First-principles data

Within DFT-r2SCAN, a Ga atom (bonded to 4 O; 2.75 Å from the defect) (the lower in coupling of 2 such) at interstitial H (charge -1; as a hydroxyl; nearest metals Zn at 2.2 Å, Ga at 2.6 Å, Ga at 2.7 Å, Ga at 2.8 Å and Ga at 2.9 Å) in amorphous Ga-Zn oxide (Ga:Zn = 5:1) (remark: such values missed their lab check; a learned potential made the glass; metals trap two of the electrons; includes a lasting rearrangement of the glass) is found to have a ⁷¹Ga quadrupole coupling C_Q (eQV_zz/h) of -17.7 MHz and an asymmetry parameter η of the electric field gradient tensor of 0.72. Within DFT-r2SCAN, an In atom (bonded to 6 O; 3.69 Å from the defect) at interstitial H (charge -1; as H on metal; nearest metals Zn at 1.5 Å, Zn at 1.8 Å, Zn at 1.9 Å, Zn at 2.9 Å and Zn at 3.4 Å) in amorphous indium gallium zinc oxide with an atomic ratio of In:Ga:Zn = 2:1:3 (remark: such values missed their lab check, which had only other elements; a learned potential made the glass; usually not the lowest form at this charge; includes a lasting rearrangement of the glass) is found to have a C_Q (e²qQ/h) of ¹¹⁵In of 247 MHz and an asymmetry parameter η of the electric field gradient tensor of 0.46. the reaction SiFI3* → SiFI2* + I* on Mo/Si-terminated tetragonal MoSi2(110) was studied in RPBE//rev-vdW-DF2 (remark: it probably has a faster way to split), where its ETS − EIS, with the adsorbed reactant as initial state equals 0.30 eV and its saddle-point energy with respect to the gaseous reactant equals -1.16 eV. Within ωB97M-V/SMD//B3LYP-D4 with no outer waters, [Sb(C2H3O2)2(OH)(H2O)](aq) (seesaw, singlet, ligand bound by 2 carboxyl O; ligand, in any protonation state: acetate) is found to have a smallest Sb–O_carboxyl WBI of 0.49, a Sb–O(ligand carboxyl) Wiberg bond order (max.) of 0.54, an antimony–hydroxo Wiberg bond order (WBO) of 0.75 and a Wiberg bond index between antimony and the aqua ligand of 0.19. Intact adsorbed AlMe2(OiPr) on surface-hydroxylated m-ZrO2(-111) (4.5 OH_br/nm²) (coverage 0.75 per nm²) was studied in r2SCAN on r2SCAN+rVV10 geometries (remark: a bond of the surface opens), where its ΔVL on adsorption with respect to the adsorbate-free substrate equals 0.18 eV. Within CCSD(T)//ωB97X-D3(BJ), the ligand redistribution MoBr4(g) + SiH2I2(g) → MoBr3I(g) + SiH2BrI(g) (remark: not checked against measurements) is found to have an enthalpy change of the reaction at 298 K of -14.1 kJ mol⁻¹. the Si–N bond-breaking reaction between H3PO4 and Si(NH2)2(OH)-NHSiH3 (silicon nitride in the cluster approximation) under aqueous conditions (6 further explicit waters, etchant at 1 mol/L, associative path) was studied in r2SCAN-D4/SMD//B3LYP-D4 (remark: this method missed its lab check), where its ΔGRC relative to isolated reactants (T = 25 °C) equals -20.4 kJ mol⁻¹, its ΔG‡(TS1) vs. separated reactants (Si–O formation, 25 °C) equals 15.4 kJ mol⁻¹, its free-energy difference at 25 °C (first intermediate, an adduct, minus separated reactants) equals -34.1 kJ mol⁻¹, its G(TS2, 2 H transfers) − G(separated reactants) at 25 °C equals -22.6 kJ mol⁻¹, its Gibbs free energy of the second intermediate (adduct) relative to the separated reactants at 25 °C equals -62.7 kJ mol⁻¹ and its ΔG‡ for Si-O bond formation via TS3 measured from the separated reactants at 25 °C equals -16.9 kJ mol⁻¹. Within r2SCAN with half a core hole, an O atom (of a hydroxyl; neighbours Ga at 2.04 Å (which has 5 O), In at 2.22 Å (6 O), In at 2.41 Å (6 O); H at 0.972 Å; 0.97 Å from the defect) at interstitial H (charge +1; as a hydroxyl; nearest metals Ga at 2.5 Å, In at 2.6 Å, In at 2.8 Å, In at 3.1 Å and In at 3.3 Å) in amorphous indium gallium zinc oxide with an atomic ratio of In:Ga:Zn = 3:2:1 (1 eV broadening, energy scale calibrated to ZnO's measured peak) (remark: such values missed their lab check; a learned potential made the glass) is found to have a leading-edge position of the O K-edge XAS at σ_abs = 0.25 Mb of 533.77 eV, an O K-edge absorption centroid position in the 528–548 eV window of 539.93 eV, a 1st peak energy in O K-XANES (of 3 peaks) of 536.2 eV, an O K-edge absorption peak energy (2nd of 3 peaks) of 539.4 eV and an O K-edge absorption peak energy (3rd of 3 peaks) of 541.5 eV. A pair made of N replacing O and Sc replacing Hf (NO–ScHf) in monoclinic hafnium oxide (charge -1, spin 1/2, on the O site with 4 Hf at a mean 2.20 Å, about C1 symmetry, nucleus: O with 4 Hf at 2.12 to 2.29 Å, 2.61 Å from the atom with the most spin) was studied in DFT-HSE06 (remark: this charge is never the stable one), where its principal component of A(¹⁷O) with the smallest absolute value equals -6.36 MHz, its ¹⁷O principal hyperfine coupling constant (middle by magnitude) equals -6.45 MHz, its principal component of A(¹⁷O) with the largest absolute value equals -19.2 MHz and its core-polarization contribution to the ¹⁷O isotropic hyperfine coupling constant equals 3.21 MHz. An N atom (in C8H24N4Ta; bonded to 2 C and Ta; accepting an H bond from O; one of 4 alike) of the adsorbed product of the step O-H* + Ta(NMe2)5 → O-Ta(NMe2)4* + HNMe2 on OH-terminated α-cristobalite SiO2(101) bearing 4.9 single Si–OH groups per square nanometer (coverage 0.61 per nm²) was studied in r2SCAN ΔSCF on r2SCAN+rVV10 geometries (remark: not checked against measurements; the product may have lower forms), where its ΔBE(N 1s) referenced to N with 2 C neighbors and one Ta neighbor in gaseous Ta(NMe2)5, 5-atom average equals 0.67 eV, its initial-state contribution to the N 1s core-level binding-energy shift relative to N bonded to 2 C and Ta in gaseous Ta(NMe2)5, averaged over 5 such atoms equals 1.17 eV and its ΔEFS(N 1s) relative to N bonded to 2 C and Ta in gaseous Ta(NMe2)5, mean over 5 such atoms equals -0.50 eV. Within DFT-r2SCAN, an In atom (neighbours O at 2.05, 2.07, 2.17, 2.28, 2.35 and 2.47 Å; nearest metal Zn at 3.18 Å) in amorphous In-Zn mixed oxide with a molar In-to-Zn ratio of 1:3 (defect-free, quenched sample 5) (remark: not checked against measurements; a learned potential made the glass) is found to have an initial-state contribution to the In 1s binding energy shift from the average over In atoms in the defect-free film of -0.01 eV. An ordered monolayer of the carboxylic acid C19H38O2 (R-COOH → RCOO* + ½ H2, R = octadecyl) on unpassivated tetragonal W2N(001) slab with the β-Mo2N structure was studied in rev-vdW-DF2 (remark: not checked against measurements; the uncoated surface has a lower, rebuilt form; a small difference, which magnifies errors), where its incremental reaction energy per added molecule (3.64 → 5.46 nm⁻², negative if exothermic) equals -4.3 eV. Within TASK on r2SCAN geometries, β-Ga2O3 (space group C2/m) doped with 1.6×10²¹ cm⁻³ As (4.17% substitution on the Ga sublattice) (periodic array of neutral dopants, site beside 6 O, at the undoped r2SCAN lattice, site symmetry m, no spin-orbit coupling) (remark: not checked against measurements; another form is close in energy, and other methods may prefer it) is found to have a calculated Ē(As s, gap) − EV of 1.95 eV, a calculated bottom of the As s level in the gap, above the valence band edge of 1.79 eV, a calculated top of the arsenic s level in the band gap relative to the valence band maximum of 2.04 eV, an As s gap-state filling of 100 % and an As s gap level, fraction on As of 29 %. the gas-phase protolysis MoH2(EtCp)2 + CH3OH → MoH2(CH3O)(EtCp) + EtCpH (EtCpH: 1-ethylcyclopentadiene) was studied in ωB97X-D3(BJ), where its r_Mo–O (new bond in product 1) equals 1.83 Å, its MBO of the newly formed Mo–O bond in product 1 equals 0.94, its charge on Mo in the first product from Hirshfeld population analysis equals 0.45 e, its d(H–C) of the new bond in the second product equals 1.11 Å and its Mayer bond order (MBO) of the newly formed H–C bond in the second product equals 0.92. F replacing O (FO) in bromellite (beryllium oxide) (net spin 1 μB at charge -2 and 0 μB at charge -3, in a metastable form at charge -2) was studied in DD-r2SCAN (remark: it has rearranged away from the named sites; one charge is never the lowest (negative U)), where its (-3/-2) charge transition level above the VBM equals 9.60 eV and its (-3/-2) charge transition level below the CBM equals 2.11 eV. B on Al's site next to Zr on Al's site in wurtzite AlN (P63mc) (charge -1, spin 1, about Cs symmetry, nucleus: B with 3 N at 1.45 to 1.54 Å, part of the defect, 2.98 Å from the atom with the most spin) was studied in r2SCAN on HSE06 geometries (remark: sensitive to the k-mesh), where its ¹¹B quadrupolar coupling constant CQ equals 3.52 MHz and its spin density integrated over the atom's Voronoi cell equals 0.023 electrons. Within binary-encounter-Bethe (BEB) theory on G0W0 levels//ωB97X-D3(BJ), gaseous GaMe2I (name: iododimethylgallium) (remark: not checked against measurements) is found to have a ⟨σ_ion v⟩ for Maxwellian electrons at kT_e = 2 eV of 6.7e-16 m³/s, a ⟨σ_ion v⟩ for Maxwellian electrons at kT_e = 3 eV of 4.8e-15 m³/s, a ⟨σ_ion v⟩ for Maxwellian electrons at kT_e = 5 eV of 2.7e-14 m³/s and a ⟨σ_ion v⟩ for Maxwellian electrons at kT_e = 10 eV of 1.2e-13 m³/s. A Zn atom (bonded to 4 O; 3.67 Å from the defect) at interstitial H (charge -1; as H on metal; nearest metals Ga at 1.7 Å, Zn at 2.2 Å, In at 2.2 Å, Zn at 2.8 Å and In at 3.1 Å) in amorphous indium gallium zinc oxide with an atomic ratio of In:Ga:Zn = 1:1:2 was studied in LAK on r2SCAN geometries (remark: such values missed their lab check; a learned potential made the glass; usually not the lowest form at this charge), where its ⁶⁷Zn quadrupole coupling constant (C_Q) equals 16.9 MHz. Within HISS, a germanium vacancy (V_Ge) in the vicinity of the Ge(001)-HfO2 interface (4.7 Å into the Ge from interface 1, the upper (001) face of Ge against HfO2, at a site bonded to 4 Ge) (remark: one site in one model; one charge is only metastable; the same calculation in HSE06 missed its lab check) is found to have an Et − Ev (+2/+1), Ge of -0.19 eV. Within spin-polarized r2SCAN+rVV10 on geometries relaxed without spin, a wurtzite Al0.67Sc0.33N(0001) film sandwiched between two Pt(111) electrodes under short-circuit boundary conditions (8 cation planes thick, ordered alloy with zigzag chains of the rarer cation, fcc Pt strained to fit the film, abrupt single-domain model, with Mo in place of the metal of the electrode's first plane at its top interface, at the top electrode) (remark: the same calculation in r2SCAN+rVV10 missed its lab check; an electrode reconstructed; includes any change in the interface's bonding) is found to have an n-type SBH difference between polarization states (away from minus toward the electrode) of -0.70 eV. A surface As atom (bonded to Ga and In, and to O of the adsorbate; 1.1 Å above the adsorbate-free surface's top heavy atom) beside intact adsorbed O2 on bare (110) face of In0.5Ga0.5As (coverage 0.69 per nm²) was studied in PBEsol ΔSCF on r2SCAN+rVV10 geometries (remark: its lab check passed, but had no case like this; the alloy is an ordered stand-in; a bond of the surface opens), where its As 3d5/2 core-level shift with respect to the substrate line equals 0.72 eV. an excess Ag atom in non-crystalline La2Si2O7 (charge +2, Fermi level at mid-gap, mean over cells' lowest sites) was studied in PBEsol on r2SCAN geometries (remark: not checked against measurements; a learned potential made the glass; the glass settled further in some cells), where its incorporation energy with respect to bulk Ag equals 2.99 eV and its solution energy relative to a free Ag atom equals -0.10 eV. Within PBEsol ΔSCF on r2SCAN+rVV10 geometries, a Ti atom (in HI2OTi; bonded to O and 2 I, and to 2 O of the surface) of the adsorbed product of the step O-TiI3* + H2O → O-TiI2(OH)* + HI (earlier: TiI4 binds at O-H and loses I as HI) on hydroxyl-covered anatase TiO2(001) with a terminal OH density of 4.7 × 10¹⁴ cm⁻² (coverage 0.78 per nm²) (remark: not checked against measurements; the real surface's full reconstruction is left out; the product may have lower forms; less sure for a transition metal in a compound) is found to have a core-level Ti 2p3/2 binding-energy shift (relative to Ti bonded to 4 I in gaseous titanium tetraiodide) of -0.53 eV. Within PBE0-D3(BJ)//ωB97X-D3(BJ), the gas-phase dissociative electron attachment e⁻ + CoCp(CO)(OH2) → Co(CO)(OH2)⁻ + Cp (remark: not checked against measurements; a ground state's spin is unsure) is found to have a minimum energy thermochemically required for the reaction at 0 K of 2.62 eV.